compound  method  remark  result
coherent epitaxial Rh film on Al(111)  GGA-PBEsol  the same calculation in r2SCAN+rVV10 missed its lab check on wetting  ΔE per atom for adding monolayer 1 from unstrained bulk metal (< 0 for wetting) -0.42 eV; differential formation energy per atom of monolayer 2 (reference: unstrained bulk metal) 0.64 eV; differential formation energy per atom of monolayer 3 (reference: unstrained bulk metal) 0.07 eV; γ(1 ML/substrate) − γ(bare substrate), with μ_metal = E_bulk -0.98 J/m^2; average energy per atom to desorb the whole first monolayer as free atoms 7.10 eV; overlayer-to-subsurface energy difference per atom, E_sub − E_surf, for the first ML capped by one substrate layer -0.99 eV
pseudomorphic Ru on Ni(111)  rev-vdW-DF2  the same calculation in r2SCAN+rVV10 missed its lab check on wetting  ΔE per atom for adding monolayer 1 from unstrained bulk metal (< 0 for wetting) 0.73 eV; differential formation energy per atom of monolayer 2 (reference: unstrained bulk metal) 0.62 eV; differential formation energy per atom of monolayer 3 (reference: unstrained bulk metal) 0.66 eV; γ(1 ML/substrate) − γ(bare substrate), with μ_metal = E_bulk 2.22 J/m^2; average energy per atom to desorb the whole first monolayer as free atoms 6.43 eV; overlayer-to-subsurface energy difference per atom, E_sub − E_surf, for the first ML capped by one substrate layer -0.03 eV
pseudomorphic Co on bare TiN(111), ending in Ti  rev-vdW-DF2  the same calculation in r2SCAN+rVV10 missed its lab check on wetting; the slab's magnetism may be an artefact  ΔE per atom for adding monolayer 1 from unstrained bulk metal (< 0 for wetting) 0.15 eV; differential formation energy per atom of monolayer 2 (reference: unstrained bulk metal) 0.65 eV; differential formation energy per atom of monolayer 3 (reference: unstrained bulk metal) 0.53 eV; γ(1 ML/substrate) − γ(bare substrate), with μ_metal = E_bulk 0.32 J/m^2; average energy per atom to desorb the whole first monolayer as free atoms 5.02 eV
coherent epitaxial W film on V(110)  GGA-PBEsol  the same calculation in r2SCAN+rVV10 missed its lab check on wetting  ΔE per atom for adding monolayer 1 from unstrained bulk metal (< 0 for wetting) 0.20 eV; differential formation energy per atom of monolayer 2 (reference: unstrained bulk metal) 0.35 eV; differential formation energy per atom of monolayer 3 (reference: unstrained bulk metal) 0.29 eV; γ(1 ML/substrate) − γ(bare substrate), with μ_metal = E_bulk 0.52 J/m^2; average energy per atom to desorb the whole first monolayer as free atoms 8.94 eV; overlayer-to-subsurface energy difference per atom, E_sub − E_surf, for the first ML capped by one substrate layer -0.06 eV
pseudomorphic Ni on Co(0001)  GGA-PBEsol  the same calculation in r2SCAN+rVV10 missed its lab check on wetting  ΔE per atom for adding monolayer 1 from unstrained bulk metal (< 0 for wetting) -0.12 eV; differential formation energy per atom of monolayer 2 (reference: unstrained bulk metal) 0.02 eV; differential formation energy per atom of monolayer 3 (reference: unstrained bulk metal) 0.01 eV; γ(1 ML/substrate) − γ(bare substrate), with μ_metal = E_bulk -0.36 J/m^2; average energy per atom to desorb the whole first monolayer as free atoms 5.58 eV; overlayer-to-subsurface energy difference per atom, E_sub − E_surf, for the first ML capped by one substrate layer 0.16 eV
pseudomorphic Cu on Ag(110)  GGA-PBEsol  the same calculation in r2SCAN+rVV10 missed its lab check on wetting  ΔE per atom for adding monolayer 1 from unstrained bulk metal (< 0 for wetting) 0.48 eV; γ(1 ML/substrate) − γ(bare substrate), with μ_metal = E_bulk 0.67 J/m^2; average energy per atom to desorb the whole first monolayer as free atoms 3.59 eV; overlayer-to-subsurface energy difference per atom, E_sub − E_surf, for the first ML capped by one substrate layer -0.03 eV
coherent epitaxial Au film on Ir(100)  RPBE  the same calculation in r2SCAN+rVV10 missed its lab check on wetting  ΔE per atom for adding monolayer 1 from unstrained bulk metal (< 0 for wetting) -0.48 eV; differential formation energy per atom of monolayer 2 (reference: unstrained bulk metal) 0.02 eV; differential formation energy per atom of monolayer 3 (reference: unstrained bulk metal) 0.06 eV; γ(1 ML/substrate) − γ(bare substrate), with μ_metal = E_bulk -1.03 J/m^2; average energy per atom to desorb the whole first monolayer as free atoms 2.94 eV; overlayer-to-subsurface energy difference per atom, E_sub − E_surf, for the first ML capped by one substrate layer 1.58 eV
iron film strained to the in-plane lattice constant of bare TaC(100)  r²SCAN+rVV10  this method missed its lab check on wetting  ΔE per atom for adding monolayer 1 from unstrained bulk metal (< 0 for wetting) 0.95 eV; differential formation energy per atom of monolayer 2 (reference: unstrained bulk metal) -0.46 eV; differential formation energy per atom of monolayer 3 (reference: unstrained bulk metal) 0.20 eV; γ(1 ML/substrate) − γ(bare substrate), with μ_metal = E_bulk 1.54 J/m^2; average energy per atom to desorb the whole first monolayer as free atoms 3.93 eV
coherent epitaxial Au film on Al(110)  r²SCAN+rVV10  this method missed its lab check on wetting  ΔE per atom for adding monolayer 1 from unstrained bulk metal (< 0 for wetting) -0.64 eV; differential formation energy per atom of monolayer 2 (reference: unstrained bulk metal) 0.25 eV; differential formation energy per atom of monolayer 3 (reference: unstrained bulk metal) 0.02 eV; γ(1 ML/substrate) − γ(bare substrate), with μ_metal = E_bulk -0.92 J/m^2; average energy per atom to desorb the whole first monolayer as free atoms 4.46 eV; overlayer-to-subsurface energy difference per atom, E_sub − E_surf, for the first ML capped by one substrate layer 0.16 eV
coherent epitaxial Cu film on Os(0001)  RPBE  the same calculation in r2SCAN+rVV10 missed its lab check on wetting  ΔE per atom for adding monolayer 1 from unstrained bulk metal (< 0 for wetting) -0.27 eV; differential formation energy per atom of monolayer 2 (reference: unstrained bulk metal) 0.01 eV; differential formation energy per atom of monolayer 3 (reference: unstrained bulk metal) 0.04 eV; γ(1 ML/substrate) − γ(bare substrate), with μ_metal = E_bulk -0.67 J/m^2; average energy per atom to desorb the whole first monolayer as free atoms 3.31 eV; overlayer-to-subsurface energy difference per atom, E_sub − E_surf, for the first ML capped by one substrate layer 1.08 eV
coherent epitaxial Rh film on Pt(100)  GGA-PBEsol  the same calculation in r2SCAN+rVV10 missed its lab check on wetting  ΔE per atom for adding monolayer 1 from unstrained bulk metal (< 0 for wetting) 0.32 eV; differential formation energy per atom of monolayer 2 (reference: unstrained bulk metal) -0.03 eV; differential formation energy per atom of monolayer 3 (reference: unstrained bulk metal) 0.04 eV; γ(1 ML/substrate) − γ(bare substrate), with μ_metal = E_bulk 0.67 J/m^2; average energy per atom to desorb the whole first monolayer as free atoms 6.35 eV; overlayer-to-subsurface energy difference per atom, E_sub − E_surf, for the first ML capped by one substrate layer -0.42 eV
coherent epitaxial Zr film on Hf(0001)  r²SCAN+rVV10  this method missed its lab check on wetting; the slab's magnetism may be an artefact  ΔE per atom for adding monolayer 1 from unstrained bulk metal (< 0 for wetting) -0.12 eV; differential formation energy per atom of monolayer 2 (reference: unstrained bulk metal) 0.02 eV; differential formation energy per atom of monolayer 3 (reference: unstrained bulk metal) 0.00 eV; γ(1 ML/substrate) − γ(bare substrate), with μ_metal = E_bulk -0.21 J/m^2; average energy per atom to desorb the whole first monolayer as free atoms 6.07 eV; overlayer-to-subsurface energy difference per atom, E_sub − E_surf, for the first ML capped by one substrate layer 0.14 eV